Calculated properties

When As substituting for Si at the TiC(111)/4H-SiC(0001) interface (3.05×10¹⁴ atoms/cm²) is calculated with r2SCAN (remark: the cell has a built-in field; a lone dopant may differ; an idealized interface; this method failed its lab check on Si and Ge), the n-type SBH is 0.84 eV and the Schottky barrier height for holes is 1.76 eV. We ran r2SCAN with HSE06 band edges on TiAl in contact with AlGaN$_2$(0001) (remark: this method failed its lab check) and found that its electron Schottky barrier is 1.46 eV and its hole Schottky barrier is 2.73 eV. We ran r2SCAN with HSE06 band edges on La2Sn5 on Si(111) (remark: this method failed its lab check) and found that its electron Schottky barrier is 0.54 eV and its hole Schottky barrier is 0.58 eV. We ran r2SCAN with hybrid band edges on an a-Ho$_{0.7}$Ga$_{0.3}$O$_{1.5}$ gate dielectric on 4H-SiC (remark: a learned potential made the glass; this method failed a lab check: barrier for electrons; 4f levels left out) and found that its conduction band discontinuity (Ho$_{0.7}$Ga$_{0.3}$O$_{1.5}$ relative to 4H-SiC) is -0.109 eV. We ran r2SCAN with HSE06 band edges on VNi$_2$Ga in contact with InAlAs$_2$(001) (remark: this method failed its lab check) and found that its electron Schottky barrier is 0.16 eV and its hole Schottky barrier is 1.20 eV. We ran r2SCAN+rVV10 with HSE06 band edges on Ag(001) on CaSnO3(001) (orthorhombic perovskite structure) and found that its electron Schottky barrier is 1.00 eV. When Ta$_3$N$_5$(110) covered by Sb(0001) is calculated with r2SCAN+rVV10 with HSE06 band edges, the electron Schottky barrier is 0.74 eV. We ran r2SCAN+rVV10 with HSE06 band edges on Pt(001) on BaSO4(001) (baryte structure) and found that its electron Schottky barrier is 4.70 eV. When C2/c Ta6S(10-1) on P21/m HfSe3(001) is calculated with r2SCAN+rVV10 with HSE06 band edges (remark: this method failed a lab check: a barrier's change between two metals on one substrate), the electron Schottky barrier is -0.02 eV and the hole Schottky barrier is 0.85 eV. We ran r2SCAN+rVV10 with HSE06 band edges on tetragonal CuAl$_2$(110) on a tetragonal SnF$_4$(001) substrate (remark: this method failed a lab check: a barrier's change between two metals on one substrate) and found that its electron Schottky barrier is 0.16 eV and its hole Schottky barrier is 5.38 eV. We ran r2SCAN+rVV10 with HSE06 band edges on a Bi(01$\bar{1}$2) contact to 1L-InSe (remark: this method failed a lab check: a barrier's change between two contacts, against spectra) and found that its electron Schottky barrier is 0.162 eV and its hole Schottky barrier is 2.25 eV. When P4/mmm MnAl(001) on I-42d ZnSnAs2(100) is calculated with r2SCAN+rVV10 with HSE06 band edges (remark: this method failed a lab check: a barrier's change between two metals on one substrate), the electron Schottky barrier is 0.20 eV and the hole Schottky barrier is 0.44 eV. When P63/mmc Ti2AlC(0001) on F-43m InAs(110) is calculated with r2SCAN+rVV10 with HSE06 band edges (remark: this method failed a lab check: a barrier's change between two metals on one substrate), the electron Schottky barrier is -0.60 eV and the hole Schottky barrier is 0.89 eV. We ran r2SCAN with HSE06 band edges on Ir$_2$Si in contact with Si(100), with interfacial Bi (remark: this method failed its lab check) and found that its electron Schottky barrier is 0.55 eV and its hole Schottky barrier is 0.57 eV. When TiAl in contact with ZnS(110) is calculated with r2SCAN with HSE06 band edges (remark: this method failed a lab check: a barrier's change between two contacts on one III–V crystal; this method failed a lab check: a barrier's change between two nitrides or other such compounds on Si or Ge), the electron Schottky barrier is 0.72 eV and the hole Schottky barrier is 2.63 eV. We ran r2SCAN+rVV10 with HSE06 band edges on an As(0001) contact to 1L-PdS$_2$ (remark: this method failed a lab check: a barrier's change between two contacts, against spectra) and found that its electron Schottky barrier is 0.513 eV and its hole Schottky barrier is 1.724 eV. When diamond-structured C(111) covered by Pt(111) is calculated with r2SCAN+rVV10 with HSE06 band edges, the electron Schottky barrier is 3.84 eV. We ran r2SCAN with hybrid band edges on an a-Al$_{0.7}$B$_{0.3}$O$_{0.91}$N$_{0.39}$ gate dielectric on GaN (remark: a learned potential made the glass; this method failed a lab check: barrier for electrons) and found that its conduction band discontinuity (Al$_{0.7}$B$_{0.3}$O$_{0.91}$N$_{0.39}$ relative to GaN) is 2.866 eV. When tetragonal Pd$_4$Se(100) on a cubic CdTe(110) substrate is calculated with r2SCAN+rVV10 with HSE06 band edges (remark: this method failed a lab check: a barrier's change between two metals on one substrate), the electron Schottky barrier is 0.27 eV and the hole Schottky barrier is 1.02 eV. We ran r2SCAN+rVV10 with HSE06 band edges on cubic Ir(111) on a cubic CaO(100) substrate (remark: this method failed a lab check: a barrier's change between two metals on one substrate) and found that its electron Schottky barrier is 2.81 eV and its hole Schottky barrier is 2.50 eV. We ran r2SCAN with HSE06 band edges on CoSi$_2$ in contact with α-Ga$_2$O$_3$(11$\bar{2}$0) (remark: this method failed its lab check) and found that its electron Schottky barrier is 0.16 eV and its hole Schottky barrier is 4.46 eV. When a MoSi$_2$(110) contact to 1L-MoSe$_2$ is calculated with r2SCAN+rVV10 with HSE06 band edges (remark: this method failed a lab check: a barrier's change between two contacts, against spectra), the electron Schottky barrier is 0.54 eV and the hole Schottky barrier is 1.265 eV. When an a-Pr$_{0.9}$Sc$_{0.1}$O$_{1.5}$ gate dielectric on 1L-MoS$_2$ is calculated with r2SCAN with hybrid band edges (remark: a learned potential made the glass; this method failed its lab check; 4f levels left out), the conduction band discontinuity (Pr$_{0.9}$Sc$_{0.1}$O$_{1.5}$ relative to MoS$_2$) is 3.476 eV and the valence band discontinuity (barrier for holes) is -0.607 eV. We ran r2SCAN with HSE06 band edges on PtGe$_2$ in contact with BeTe(001) (remark: this method failed a lab check: a barrier's change between two contacts on one III–V crystal; this method failed a lab check: a barrier's change between two nitrides or other such compounds on Si or Ge) and found that its electron Schottky barrier is 1.88 eV and its hole Schottky barrier is 0.53 eV.